complex of Ta(CH3)3Cl2 with atomic hydrogen that precedes the gas-phase abstraction yielding Ta(CH3)3Cl and HCl, doublet
functional: ωB97X-D3(BJ)
S − S(separated reactants) at 298 K and 1 bar: -94.0 J/(mol K)
tantalum–hydrogen interatomic distance for the additional bond joining the reactants: 1.91 angstrom
bond order (Mayer) of the additional Ta···H bonding interaction between the reactants: 0.49
Σq_Hirshfeld (atoms of reactant 1): -0.04 e
net unpaired spin population on the atoms from the first reactant: 0.71

product complex for the gas-phase ligand-exchange reaction TiCl4 + Al(CH3)3 → Ti(CH3)Cl3 + Al(CH3)2Cl, singlet
functional: ωB97X-D3(BJ)
S − S(separated reactants) at 298 K and 1 bar: -155.4 J/(mol K)
chlorine–aluminum interatomic distance for the additional bond joining the reactants: 2.30 angstrom
bond order (Mayer) of the additional Cl···Al bonding interaction between the reactants: 0.59
Σq_Hirshfeld (atoms of reactant 1): -0.04 e

intermediate on the gas-phase potential energy surface for RhCl(CO)2 + SiH4 → Rh(SiH3)(CO)2 + HCl, singlet, whose only reacting bonds are the old Rh-Cl and the new Rh-Si, off the path
functional: ωB97X-D3(BJ)
S − S(separated reactants) at 298 K and 1 bar: -140.5 J/(mol K)
rhodium–hydrogen interatomic distance for the additional bond joining the reactants: 1.57 angstrom
bond order (Mayer) of the additional Rh···H bonding interaction between the reactants: 0.73
Σq_Hirshfeld (atoms of reactant 1): 0.07 e

product complex for the gas-phase ligand-exchange reaction HfF4 + AlH(CH3)2 → HfHF3 + Al(CH3)2F, singlet
functional: ωB97X-D3(BJ)
S − S(separated reactants) at 298 K and 1 bar: -157.0 J/(mol K)
fluorine–aluminum interatomic distance for the additional bond joining the reactants: 1.85 angstrom
bond order (Mayer) of the additional F···Al bonding interaction between the reactants: 0.53
Σq_Hirshfeld (atoms of reactant 1): -0.03 e

the reactant complex of the gas-phase ligand exchange WCl5 + SiH(CH3)3 → WHCl4 + SiCl(CH3)3, doublet
functional: ωB97X-D3(BJ)
S − S(separated reactants) at 298 K and 1 bar: -152.0 J/(mol K)
Σq_Hirshfeld (atoms of reactant 1): -0.17 e
net unpaired spin population on the atoms from the first reactant: 1.00

pre-reactive complex in the gas-phase reaction of Al(CH3)2Cl with HN(CH3)2 forming Al(N(CH3)2)(CH3)2 and HCl, singlet
functional: ωB97X-D3(BJ)
S − S(separated reactants) at 298 K and 1 bar: -176.7 J/(mol K)
Σq_Hirshfeld (atoms of reactant 1): -0.34 e

pre-reactive complex for the protonolysis reaction ScCl3 + N2H4 → Sc(NH2NH)Cl2 + HCl in the gas phase, singlet
functional: ωB97X-D3(BJ)
S − S(separated reactants) at 298 K and 1 bar: -149.3 J/(mol K)
Σq_Hirshfeld (atoms of reactant 1): -0.31 e

complex of TaF4 with SiH3F produced in the gas-phase abstraction reaction between TaF5 and SiH3, doublet
functional: ωB97X-D3(BJ)
S − S(separated reactants) at 298 K and 1 bar: -123.9 J/(mol K)
Σq_Hirshfeld (atoms of reactant 1): -0.25 e
net unpaired spin population on the atoms from the first reactant: 0.99

an intermediate of the gas-phase ligand exchange Ir(C2H4)2Cp + AlCl3 → Ir(C2H4)2Cl + AlCpCl2, singlet, with both the old and the new bonds
functional: ωB97X-D3(BJ)
S − S(separated reactants) at 298 K and 1 bar: -179.8 J/(mol K)
Σq_Hirshfeld (atoms of reactant 1): 0.18 e

reactant complex of the gas-phase abstraction Ru(CH2CHCHCH2)(PhEt) + H → Ru(cyclo[C(CH2CH2)CHCHCHCHCH])(CH2CHCHCH2) + H2, doublet; PhEt: ethylbenzene
functional: ωB97X-D3(BJ)
S − S(separated reactants) at 298 K and 1 bar: -95.4 J/(mol K)
ruthenium–hydrogen interatomic distance for the additional bond joining the reactants: 1.62 angstrom
bond order (Mayer) of the additional Ru···H bonding interaction between the reactants: 0.82
Σq_Hirshfeld (atoms of reactant 1): 0.11 e
net unpaired spin population on the atoms from the first reactant: 0.91

prereactive complex in the gas-phase abstraction reaction of NbBr5 with CH3 forming NbBr4 and CH3Br, doublet
functional: ωB97X-D3(BJ)
S − S(separated reactants) at 298 K and 1 bar: -119.6 J/(mol K)
niobium–carbon interatomic distance for the additional bond joining the reactants: 2.86 angstrom
bond order (Mayer) of the additional Nb···C bonding interaction between the reactants: 0.39
Σq_Hirshfeld (atoms of reactant 1): -0.09 e
net unpaired spin population on the atoms from the first reactant: 0.23

product complex of the gas-phase reaction Si(OCH3)3(CH2CH2CH3) + Si(NH2)4 → Si(NH2)3(NHSi(OCH3)2(CH2CH2CH3)) + CH3OH, singlet; second reactant: a molecular model of an amino group; surface modeled: silicon nitride
functional: ωB97X-D3(BJ)
S − S(separated reactants) at 298 K and 1 bar: -167.6 J/(mol K)
Σq_Hirshfeld (atoms of reactant 1): -0.07 e

the reactant complex of the gas-phase reaction Ru(chd)(CO)2 + SiH(OSiH3)3 → RuH(Si(OSiH3)3)(chd)(CO)2, singlet; second reactant: a molecular model of a hydride; surface modeled: silica; chd: 1,3-cyclohexadiene
functional: ωB97X-D3(BJ)
S − S(separated reactants) at 298 K and 1 bar: -207.4 J/(mol K)
ruthenium–oxygen interatomic distance for the additional bond joining the reactants: 2.31 angstrom
bond order (Mayer) of the additional Ru···O bonding interaction between the reactants: 0.14
Σq_Hirshfeld (atoms of reactant 1): -0.02 e

reactant complex of the gas-phase oxidative addition Ir(EtCp) + HI → IrH(EtCp)I, triplet
functional: ωB97X-D3(BJ)
S − S(separated reactants) at 298 K and 1 bar: -139.2 J/(mol K)
Σq_Hirshfeld (atoms of reactant 1): -0.19 e
net unpaired spin population on the atoms from the first reactant: 1.88

prereaction complex for the ligand exchange ScCl3(g) + AlH(CH3)2(g) → ScHCl2(g) + Al(CH3)2Cl(g), singlet
functional: ωB97X-D3(BJ)
S − S(separated reactants) at 298 K and 1 bar: -177.6 J/(mol K)
scandium–carbon interatomic distance for the additional bond joining the reactants: 2.26 angstrom
bond order (Mayer) of the additional Sc···C bonding interaction between the reactants: 0.58
Σq_Hirshfeld (atoms of reactant 1): -0.05 e

reactant complex of the gas-phase reaction MoO2Br2 + B(OH)(OSiH3)2 → MoO2(OB(OSiH3)2)Br + HBr, singlet; second reactant: a molecular model of boron's hydroxyl; surface modeled: silica
functional: ωB97X-D3(BJ)
S − S(separated reactants) at 298 K and 1 bar: -171.4 J/(mol K)
Σq_Hirshfeld (atoms of reactant 1): -0.05 e